Computed values

We ran scalar-relativistic r²SCAN on an isolated P⁰–Co⁰ atom pair (lowest electronic state found, unrestricted calculation) and found that its N_α − N_β at R = 0.2 Å is 0.00, its N_α − N_β at R = 0.25 Å is 2, its N_α − N_β at R = 0.3 Å is 2, its N_α − N_β at R = 0.35 Å is 2, its N_α − N_β at R = 0.4 Å is 2 and its N_α − N_β at R = 0.45 Å is 2.